First-principles data

r2SCAN+rVV10 predicts that AcBrClF in R3m (600 K) has a lattice thermal conductivity of 1.2 W m⁻¹ K⁻¹, a phonon thermal conductivity of the isotopically pure crystal of 1.2 W m⁻¹ K⁻¹, a lattice thermal conductivity κL for 100 nm grains of 0.97 W m⁻¹ K⁻¹, a lattice thermal diffusivity of 0.77 mm²/s, a volumetric specific heat at constant volume of 1.51 MJ/(m³ K) and a heat-capacity-weighted phonon–phonon linewidth in per cent of frequency of 6.0.

r2SCAN gives La2N2Se in C2/c (300 K) a κph ∥ a of 3.2 W m⁻¹ K⁻¹, a phonon thermal conductivity along b of 3.1 W m⁻¹ K⁻¹ and a lattice thermal conductivity along the c axis of 3.1 W m⁻¹ K⁻¹.

r2SCAN+U gives Ni2SrF8 in C2 (300 K) a lattice thermal conductivity of 2.1 W m⁻¹ K⁻¹, a phonon thermal conductivity of the isotopically pure crystal of 2.1 W m⁻¹ K⁻¹, a lattice thermal conductivity κL for 100 nm grains of 1.8 W m⁻¹ K⁻¹, a lattice thermal diffusivity of 0.79 mm²/s, a volumetric specific heat at constant volume of 2.67 MJ/(m³ K) and a heat-capacity-weighted phonon–phonon linewidth in per cent of frequency of 3.3.

r2SCAN gives HoAsS in Pnma (600 K) (remark: metallic, and in good metals electrons carry most of the heat; the lattice part leaves out scattering by electrons, so may be too high) a κph ∥ a of 2.0 W m⁻¹ K⁻¹, a phonon thermal conductivity along b of 5.3 W m⁻¹ K⁻¹ and a lattice thermal conductivity along the c axis of 4.9 W m⁻¹ K⁻¹.